First-principles data

crystal  space group  method  result
Rb2Zn3O4  C2/c  DFT (r2SCAN)  mean Bader charge (Rb) 0.82 e; mean Bader charge (Zn) 1.22 e; mean Bader charge (O) -1.33 e
CeFeSi  P4/nmm  DFT (r2SCAN)  mean Bader charge (Ce) 1.18 e; mean Bader charge (Fe) -0.35 e; mean Bader charge (Si) -0.83 e
ordered Rb0.75K0.25I  P2/c  r²SCAN+rVV10  mean Bader charge (Rb) 0.82 e; mean Bader charge (K) 0.84 e; mean Bader charge (I) -0.82 e
Ca2TiVO6  C2/m  r²SCAN+U  mean Bader charge (Ca) 1.61 e; mean Bader charge (Ti) 2.37 e; mean Bader charge (V) 2.23 e; mean Bader charge (O) -1.30 e
CuMn5Se8  F-43m  DFT (r2SCAN)  mean Bader charge (Cu) 0.49 e; mean Bader charge (Mn) 1.19 e; mean Bader charge (Se) -0.81 e
Ba2EuSbO6  Fm-3m  DFT (r2SCAN)  mean Bader charge (Ba) 1.59 e; mean Bader charge (Eu) 2.07 e; mean Bader charge (Sb) 3.04 e; mean Bader charge (O) -1.38 e
Cs2ZrI2Br4  I4/mmm  r²SCAN+rVV10  mean Bader charge (Cs) 0.85 e; mean Bader charge (Zr) 2.21 e; mean Bader charge (I) -0.61 e; mean Bader charge (Br) -0.67 e
Sr3Cu2O4F2  I4/mmm  r²SCAN+U  mean Bader charge (Sr) 1.62 e; mean Bader charge (Cu) 1.06 e; mean Bader charge (O) -1.31 e; mean Bader charge (F) -0.88 e
La3PtCu  C2/m  DFT (r2SCAN)  mean Bader charge (La) 0.99 e; mean Bader charge (Pt) -1.88 e; mean Bader charge (Cu) -1.10 e
CaAgGa2Al2  P-3m1  DFT (r2SCAN)  mean Bader charge (Ca) 1.34 e; mean Bader charge (Ag) -0.61 e; mean Bader charge (Ga) -1.43 e; mean Bader charge (Al) 1.06 e
MgZrPt2Bi2  I-42d  DFT (r2SCAN)  mean Bader charge (Mg) 1.62 e; mean Bader charge (Zr) 1.73 e; mean Bader charge (Pt) -1.66 e; mean Bader charge (Bi) -0.02 e
C6H14O2S2  P-1  r²SCAN+rVV10  mean Bader charge (C) -0.12 e; mean Bader charge (H) 0.06 e; mean Bader charge (O) -1.35 e; mean Bader charge (S) 1.25 e
Au3SiBi  Pmn21  DFT (r2SCAN)  mean Bader charge (Au) -0.53 e; mean Bader charge (Si) 0.87 e; mean Bader charge (Bi) 0.72 e
C16H14AuI3N2S4  P21/m  r²SCAN+rVV10  mean Bader charge (N) -1.31 e; mean Bader charge (H) 0.08 e; mean Bader charge (Au) 0.16 e; mean Bader charge (C) 0.06 e; mean Bader charge (S) 0.27 e; mean Bader charge (I) -0.23 e
NbO(PO4)  P4/n  DFT (r2SCAN)  mean Bader charge (Nb) 2.94 e; mean Bader charge (P) 3.93 e; mean Bader charge (O) -1.37 e
ScHf5Ir6  Immm  DFT (r2SCAN)  mean Bader charge (Sc) 1.57 e; mean Bader charge (Hf) 1.76 e; mean Bader charge (Ir) -1.73 e
AgCuIn2Se4  I-42m  r²SCAN+rVV10  mean Bader charge (Ag) 0.29 e; mean Bader charge (Cu) 0.42 e; mean Bader charge (In) 1.12 e; mean Bader charge (Se) -0.74 e
Fr2NaYbI6  Fm-3m  r²SCAN+rVV10  mean Bader charge (Fr) 0.86 e; mean Bader charge (Na) 0.86 e; mean Bader charge (Yb) 1.78 e; mean Bader charge (I) -0.73 e
TmRu4B4  I41/acd  DFT (r2SCAN)  mean Bader charge (Tm) 1.75 e; mean Bader charge (Ru) -0.20 e; mean Bader charge (B) -0.24 e
V5Se2S2  C2/m  DFT (r2SCAN)  mean Bader charge (V) 0.96 e; mean Bader charge (Se) -1.12 e; mean Bader charge (S) -1.29 e
ilmenite-type ZnSnO3  -  DFT (r2SCAN)  mean Bader charge (Zn) 1.38 e; mean Bader charge (Sn) 2.53 e; mean Bader charge (O) -1.30 e
Zr3CN2  P-3m1  DFT (r2SCAN)  mean Bader charge (Zr) 2.01 e; mean Bader charge (C) -2.16 e; mean Bader charge (N) -1.94 e
YScTi2Ge2  P4mm  DFT (r2SCAN)  mean Bader charge (Y) 1.57 e; mean Bader charge (Sc) 1.45 e; mean Bader charge (Ti) 0.73 e; mean Bader charge (Ge) -2.25 e
Y8CAs4S3  R-3m  DFT (r2SCAN)  mean Bader charge (Y) 1.82 e; mean Bader charge (C) -2.31 e; mean Bader charge (As) -1.87 e; mean Bader charge (S) -1.58 e